Calculated properties

a Ge dangling bond (backed by two Ge and one Si) with added F near the interface of SiO2 on relaxed Si0.25Ge0.75(001), 0.5 Å into the Si0.25Ge0.75 from interface 2 by r2SCAN (remark: one site in one model; the site was built around H, so may be tight; a lower structure may be missing; not checked against measurements) -> E_bind(F) referenced to F interstitial 8.6 Å deep in Si₀.₂₅Ge₀.₇₅, E_F at valence-band maximum of Si₀.₂₅Ge₀.₇₅, positive for binding 2.04 eV, F trapping energy relative to the F interstitial 8.6 Å into Si₀.₂₅Ge₀.₇₅ (positive = bound), E_F at the gap center of Si₀.₂₅Ge₀.₇₅ 1.71 eV, dissociation energy to interstitial F 8.6 Å inside the Si₀.₂₅Ge₀.₇₅, Fermi level at the bottom of the Si₀.₂₅Ge₀.₇₅ conduction band 1.23 eV